Computed values

With DFT (r2SCAN), we obtain for amorphous Fe77P18Cr5 (remark: a learned potential made the glass) a mass density (ρ) of 7.093 g/cm^3, a mean coordination number (MCN) of 12.3, an avg. bond length of 2.574 Å and an energy of formation from the elements of -0.0674 eV atom⁻¹. Calculations on melt-quenched amorphous Si₀.₇₂Y₀.₁₇Sc₀.₁₁O₁.₁₃N₀.₄₉ with DFT (r2SCAN) (remark: a learned potential made the glass) yield a computed electronic gap counting tail states of 3.50 eV.